compound	space group	system	theory	remark	result
In5AlNP5	Cm	neutral In vacancy (site 1 of 5), 24-atom cell, from the pure elements	r2SCAN	-	defect formation energy 4.4 eV
Ga4PtIr3	P4/mmm, tetragonal	(110) surface, 8.2 Å film	r2SCAN	-	surface energy 1.6 J/m2
B4PAsSb2	Pmm2, orthorhombic	As-site Te (Te_As), 1 in 8	r2SCAN+D3(BJ)+SOC	doubtful: it includes the strain energy of another functional's geometry	substitution energy 1.9 eV
Sn2ZrS6	P-31m, trigonal	-	HISS	-	calculated widest gap near the Fermi level 1.833 eV; calculated gap between filled and empty levels 1.833 eV
CaHgBr2	R-3m	-	PET-OMat-S (machine-learned potential)	doubtful: it relaxed to a cell whose proportions differ from the given one's by over 8%	bulk modulus 5 GPa
Zn2SnCaO4	Pmm2, orthorhombic	-	SOGGA	-	energy of formation -1.6 eV/atom
MgZn3Se4	P-43m	Sb substituting for Se, 1 in 16	HSE06	doubtful: it includes the strain energy of another functional's geometry	substitution energy 3.3 eV
ZnMgSr2	R3m, rhombohedral	(11-20) surface, 7.1 Å film	PBEsol	-	density of states within about 0.2 eV of the Fermi level 0.988 states/eV per atom
Ti3SiC	Cmcm, orthorhombic	Ti-site Mn (Mn_Ti) (14-fold site), 1 in 18	r2SCAN	-	density of states within about 0.4 eV of the Fermi level 0.563 states/eV per atom; spin polarisation near the Fermi level 0.93 %; net spin moment of the cell 2.639 μB; largest spin moment on one atom 2.927 μB
InSrN	-	slab model of the (100) surface, about 10 Å thick (on the ordered crystal's own axes), with Li for the outermost In	MS0	-	work function 2.4 eV
HgZn2Se3	Cc	As substituting for Se (site 2 of 3), 1 in 18	PBEsol	-	calculated widest gap near the Fermi level 0.300 eV; calculated gap between filled and empty levels 0.000 eV
Mo3Tb2Si4	P21/c, monoclinic	(010) surface, 6.8 Å film	PBEsol	-	density of states within about 0.2 eV of the Fermi level 2.182 states/eV per atom; spin polarisation near the Fermi level -68.33 %; largest spin moment on one atom 6.004 μB